We ran MACE-MPA-0 (machine-learned potential) on Lu2BiO2 [I4/mmm, no. 139] and found that its shear modulus (Hill average) is 31.78 GPa, its Young's modulus (Hill average) is 83.74 GPa, its elastic constant C11 is 113.3 GPa, its elastic constant C12 is 62.85 GPa, its elastic constant C13 is 45.01 GPa and its elastic constant C33 is 158.4 GPa.
We ran DFT-r2SCAN on ScSeF [P4/nmm, no. 129] and found that its hole mass (harmonic mean over directions) is 0.472 m_e.